Simulation summary

[optPBE-vdW] As2BaNbNi (I-4m2): electronic density of states near the Fermi level (within about 0.4 eV) = 0.720 states/eV per atom
[AM05] Ti4Nb3 (P21/m): electronic density of states near the Fermi level (within about 0.4 eV) = 1.556 states/eV per atom
[DFT (PBEsol)] Pd4Si (Fdd2): electronic density of states near the Fermi level (within about 0.4 eV) = 0.497 states/eV per atom
[hybrid DFT (HSE06)] TaW (P-1), neutral N interstitial, 32-atom cell: electronic density of states near the Fermi level (within about 0.4 eV) = 0.503 states/eV per atom
[DFT (LDA)] LaSc3Al8 (P3m1), neutral Al vacancy (next to 6 Al, 2 La and 4 Sc), 36-atom cell: electronic density of states near the Fermi level (within about 0.4 eV) = 0.657 states/eV per atom
[WC] CaPb3Ag4Bi4 (Cm): electronic density of states near the Fermi level (within about 0.4 eV) = 0.274 states/eV per atom
[vdW-DF-cx] K2NbO6Ti (P4mm): electronic density of states near the Fermi level (within about 0.4 eV) = 0.462 states/eV per atom, highest spin moment of any atom = 0.001 Bohr magnetons
[DFT (r2SCAN)] MnPt8 (I4/mmm): electronic density of states near the Fermi level (within about 0.4 eV) = 1.015 states/eV per atom, spin polarization ratio near the Fermi energy = 14.47 %, highest spin moment of any atom = 4.122 Bohr magnetons